formula	system	theory	remark	transition level above valence band of Si (0/-1) [eV]
SiO2 layer on Si(001)	Si dangling bond (backed by three Si, a model of the Pb1 centre) with B in place of the Si near the interface, 0.7 Å into the Si from interface 2	HISS	one site in one model; the same calculation in HSE06 missed its lab check	1.20